Task: estimate the r2SCAN+rVV10 result for the reaction In(tfac)2* + F* + Htfac(g) → In(tfac)3* + HF(g) (tfac = trifluoroacetylacetonate) at a top In atom (originally bonded to 3 O and 3 F) on fluorinated In2O3(111) surface of the bixbyite phase at a F coverage of 3.4 nm⁻² (1.78 nm² surface cell) (remark: not checked against measurements; a state may be metastable).
Answer: reaction energy of the ligand's uptake 1.58 eV

Q: What does HSE06 give for V_C near the SiO2/4H-SiC(1-100) interface (4H-SiC side of interface 1, depth 3.7 Å, site with 4 Si neighbors) (remark: one site in one model; shallow levels aren't counted)?
A: The equilibrium charge state for EF = E_VBM of 4H-SiC is 2 e and the stable charge state at the CBM of 4H-SiC is -2 e.

Task: estimate the DD-RSH-CAM result for a palladium substitutional on aluminum in YAl3N4 (space group Cm, No. 8) (chemically ordered alloy, 2a site, 4 N neighbors, mean bond length 1.95 Å).
Answer: shortest Pd–N bond length, q = -1 2.11 Å, off-center displacement of Pd (charge state -1) 0.08 Å, shortest Pd–N bond length, q = -2 2.18 Å, off-center displacement of Pd (charge state -2) 0.47 Å, shortest Pd–N bond length, q = -3 2.13 Å and off-center displacement of Pd (charge state -3) 0.82 Å

Task: estimate the ωB97M-V/C-PCM//B3LYP-D4 result for the aqueous cleavage of the Ti-O bond of Ti(OH)3-OTi(OH)3 (a cluster model of TiO2) by F⁻ (3 further explicit waters, etchant at 1 mol/L, a path on which the metal first binds the new group) (remark: this method missed its lab check; the change with temperature is unreliable; the metal has fewer neighbors than in many solids, so may react far more easily than its film; the metal may hold too few waters; ωB97M-V's barriers on metals are below measured ones; forms with a further bridge, which can be much lower, were left out).
Answer: log10 of the reaction rate per bond in 1/s from the Eyring equation at 80 °C with 1 M etchant 5.3

Task: estimate the r2SCAN ΔSCF on HSE06 geometries result for an O atom (bonded to 1 Ge at 1.65 Å; 0.0 Å from the defect's centre; 5.1 Å into the amorphous GeO2 from the interface) at an O dangling bond (backed by one Ge) (charge -1; 5.1 Å into the amorphous GeO2 from the interface) in a stack of GeO2/Ge(001) interface (remark: atoms' shifts narrowly missed their lab check; one small model of the interface).
Answer: O 1s CLS vs. mean BE inside defect-free a-GeO2 -3.86 eV

Task: estimate the transition-state theory on rev-vdW-DF2 on r2SCAN+rVV10 geometries result for one H atom + pristine 1L-WS2 (1H phase, no substrate) (remark: not checked against measurements; bonds of the sheet break open; the atom probably desorbs more easily than it passes; rough, by a factor of ten or more; no tunnelling).
Answer: log10 of the jump frequency in s⁻¹ from the landing site over the through-membrane barrier at 25 °C -1.8 and log10 of the jump frequency in s⁻¹ from the landing site over the through-membrane barrier at 400 °C 6.5

Q: What does PBEsol on r2SCAN geometries give for Cu impurity in RhSi (rhodium silicide) (space group Pnma, No. 62) (chemical potentials bounded by the elemental phases or spontaneous vacancy formation, competing compounds not considered) (remark: not checked against measurements)?
A: The activation energy for interstitial diffusion at equilibrium under Rh-rich conditions, referenced to the most stable site is 2.23 eV and the activation energy for interstitial diffusion at equilibrium under Si-rich conditions, referenced to the most stable site is 3.16 eV.

Q: What does r2SCAN on HSE06 geometries give for a complex of a lanthanum substitutional on aluminum and a carbon substitutional on oxygen in alpha-aluminium oxide (charge +1, spin 1/2, about C1 symmetry, nucleus: La with 9 O at 2.16 to 2.99 Å and 1 C at 2.38 Å, part of the defect, 2.38 Å from the atom with the most spin) (remark: this charge is never the stable one)?
A: The site spin magnetisation (Voronoi-cell integration) is 0.013 electrons.

Q: What does r2SCAN+rVV10 give for the reaction OH(surface) + HBr(g) → Br(surface) + H2O(g) on (0001)-oriented GaN with OH (θ = 0.75) and H2O (θ = 0.25) on separate top Ga atoms, after Br-for-OH substitution at an areal density of 5.7 × 10¹⁴ cm⁻² (1.05 nm² surface cell) (remark: not checked against measurements; a rebuilt layer, which a real surface needn't reach; the polar slab has an unscreened field; the starting surface has a lower form)?
A: The mean differential reaction energy over the range from zero to this coverage is -0.62 eV and the mean reaction energy between 2.9 nm⁻² and this coverage is -0.57 eV.

Task: estimate the r2SCAN+rVV10 result for Ru substituting for Al at the coincidence interface of NiAl(110) with two sheets of graphene (most stable site, one solute atom per 1.04 nm², matched at 9:20 surface cells, rotated by 30°, graphene strained by 0.8% and -1.2%) (remark: an idealized interface, with no sites tried inside the graphene).
Answer: smallest Ru-Ni spacing around the Ru solute 2.45 Å, smallest Ru-Al spacing around the Ru solute 2.78 Å, q_Bader of the Ru solute -0.75 e, Hirshfeld magnetic moment of the Ru solute 0.00 μ_B and V_Voronoi of the Ru solute 12.0 Å3

Task: estimate the PBEsol result for the band of the Si-O stretch of OH bonded to Hf and Si (one mode per cell) at the reacting site after the step O-HfCl3* + MeNH2 → O-HfCl2(NHMe)* + HCl (earlier: HfCl4 binds at O-H and loses Cl as HCl) on hydroxylated (101) face of α-cristobalite SiO2 with 4.9 OH nm⁻² present as single silanols (cell area 1.6 nm²) (remark: not checked against measurements; another conformer than in r2SCAN+rVV10; the product may have lower forms; rough, from few k-points).
Answer: IIR per cell (in-plane, x + y) 150 km/mol

Q: What does transition-state theory on r2SCAN+rVV10 give for a lone Na ad-atom directly on TaC(100), with no layer in between (remark: this method missed its lab check on barriers; the program warned about an electronic state; only a scale, as the barrier is under 3 kT)?
A: The single-path hopping rate in the most favorable direction at 250 °C is 8.6e+10 s⁻¹ and the single-path hopping rate in the most favorable direction at 400 °C is 1.6e+11 s⁻¹.

Q: What does r2SCAN+rVV10 give for lanthanum- and potassium-codoped perovskite SrHfO3, 1 La and 1 K for Sr per 8 formula units (cell relaxed to zero stress, most favorable configuration found, in space group Pm) (remark: not checked against measurements)?
A: The mean distance between strontium and its coordinating neighbours is 2.693 Å, the shortest Sr–X bond (X = any bonded atom) is 2.509 Å, the effective coordination number of Sr is 8.3, the Δr_max(Sr) from the ideal site is 0.19 Å, the mean distance between lanthanum and its coordinating neighbours is 2.589 Å and the shortest La–X bond (X = any bonded atom) is 2.443 Å.

Task: estimate the r2SCAN+rVV10 result for the reaction O-H* + SiH2(NHtBu)2 → O-SiH2(NHtBu)* + tBuNH2 (first ligand exchange) on hydroxylated monoclinic HfO2(-111), with 2.3 terminal OH and 2.3 bridging OH per nm² (1.31 nm² cell) (remark: not checked against measurements; a more strongly bound state lies off this path; the gas binds more strongly elsewhere, from where a barrier would be higher).
Answer: reactant adsorption energy (negative if bound) -1.38 eV

Task: estimate the PBEsol result for Tb-substituted polar orthorhombic ZrO2 with Tb on 6.25% of cation sites and 1.56% of the O sites vacant to compensate it (σ = 0, Zr30Tb2O63 SQS (one configuration), homogeneous P reversal through P4_2/nmc) (remark: not checked against measurements).
Answer: transition-state energy for polarization switching, relative to the initial polar state 27.4 meV per formula unit, ΔE between final and initial polarization states, E_final − E_initial, with dopants kept on their original sites 12.8 meV per formula unit and spontaneous polarisation along c, taken as half the switched charge 48.8 μC/cm²

Task: estimate the r2SCAN molecular dynamics result for one impact of a neutral 35 eV Ar atom on bare Mo(110) surface (perpendicular incidence, nominal impact point 0.1 Å from the midpoint of the top layer's widest interatomic gap, incidence axis 1.56 and 1.72 Å from Mo atoms in that layer, Ts = 0 K, depth zero at the host's topmost atom and increasing into the bulk) (remark: one trajectory, not a mean).
Answer: total kinetic energy of the slab atoms after 1 fs 0.00 eV, total kinetic energy of the slab atoms after 6 fs 0.00 eV, total kinetic energy of the slab atoms after 11 fs 0.00 eV, total kinetic energy of the slab atoms after 16.1 fs 0.01 eV, total kinetic energy of the slab atoms after 21.3 fs 0.06 eV and total kinetic energy of the slab atoms after 27.1 fs 0.98 eV

Task: estimate the DD-PBE0 on HSE06 geometries result for a complex of an oxygen substitutional and a magnesium substitutional in cubic diamond (carbon) (charge -1, spin 1/2, about Cs symmetry, nucleus: Mg with 1 O at 1.75 Å and 10 C at 1.84 to 2.56 Å, part of the defect, 2.55 Å from the atom with the most spin).
Answer: ²⁵Mg NQCC 15.6 MHz and site spin magnetisation (Voronoi-cell integration) 0.008 electrons

Q: What does rev-vdW-DF2 give for the band of the bend of OH bonded to three Ru (mixed with the antisymmetric Ru-O stretch of OH bonded to three Ru; 2 modes per cell) at the reacting site after the step H2O → OH* + H* (H2O dissociates at a bond to H) on bare Ru(0001) surface (cell area 1.0 nm²) (remark: not checked against measurements; the product may have lower forms)?
A: The integrated IR absorption intensity per cell, polarised along the surface normal is 0.0 km/mol.

Q: What does r2SCAN give for a freestanding 0.76 nm (111) film of OsSi (osmium monosilicide) (space group Pm-3m, No. 221) (atomic layers: 9, termination: Si on both faces) (remark: this method missed its lab check on elements' work functions)?
A: The work function is 5.24 eV.

Task: estimate the HSE06 on r2SCAN geometries result for an O atom (bonded to 1 In and 2 Ga; 3.40 Å from the defect) at interstitial H (charge -1; as a hydroxyl; nearest metals Ga at 2.3 Å, Ga at 2.5 Å, Ga at 2.6 Å, Ga at 2.7 Å and Ga at 2.9 Å) in amorphous In-Ga oxide (In:Ga = 1:5) (remark: such values missed their lab check; a learned potential made the glass; metals trap two of the electrons, and in HSE06 such forms are almost never as stable as charge +1; includes a lasting rearrangement of the glass).
Answer: ¹⁷O quadrupole coupling C_Q (eQV_zz/h) 6.78 MHz

Q: What does RPBE//r2SCAN+rVV10 give for the reaction Zr(acac)4* → Zr vacancy + Zr(acac)4(g) at a top Zr atom (originally bonded to 6 F; already out on the surface, 6.4 Å from its lattice site) on fluorine-terminated m-ZrO2(-111) with a F surface density of 18.0 nm⁻² (surface: rebuilt, cell area: 1.33 nm²) (remark: not checked against measurements; a state may be metastable; crowded by its periodic images; the surface has many rebuilt forms, and lower ones may exist; the surface is metastable, as it has a lower form)?
A: The ΔE_des of the etch product is -1.00 eV.

Q: What does PBEsol give for layered hexagonal (held flat) Al0.75Sc0.25N with Zr on 6.25% of the cation sites and compensating vacancies on 2.08% of the cation sites (clamped to the wurtzite phase's (0001) plane at -3% biaxial strain, one quasi-random Al32Sc12Zr3N48 cell) (remark: not checked against measurements)?
A: The relative energy (wurtzite film = 0) is 343.6 meV per formula unit.

Q: What does PBEsol ΔSCF on r2SCAN+rVV10 geometries give for a surface Ga atom (bonded to 3 O, and to Cl of the adsorbate; 0.1 Å below the adsorbate-free surface's top heavy atom; Ga-O 1.76 to 1.87 Å, Ga-adsorbate Cl 2.36 Å) beside reacted SiMe3Cl (split into C3H9Si (on O) and Cl (on Ga)) on pristine β-Ga2O3(010) (adsorbate coverage of 0.73 per nm²) (remark: its lab check passed, but had no case like this; the surface is metastable, as it has a lower form; other products may be lower)?
A: The ΔBE(Ga 2p3/2) vs. the substrate peak is 0.13 eV.

Task: estimate the r2SCAN result for the bound N–vacancy pair, with the vacancy on the Mo site, in Mo3Si (trimolybdenum silicide) (space group Pm-3n, No. 223) (N adjacent to 1 Si and 3 Mo).
Answer: minimum N-Si distance 1.79 Å, minimum N-Mo distance 2.10 Å and d(N–V_Mo) with the vacancy at the nearest ideal Mo site 1.27 Å